Computed values

* YRhNiB<sub>2</sub>C in I-4m2, (100) slab, 7.2 Å thick film: MACE-MPA-0 (machine-learned potential) surface energy 1.9 J/m²
* PtAuAl<sub>4</sub> in P4/mmm, neutral vacancy on the Au sublattice, 24-atom cell, μ<sub>i</sub> = μ<sub>i</sub>(pure element): PET-OMat-S (machine-learned potential) formation energy 2.8 eV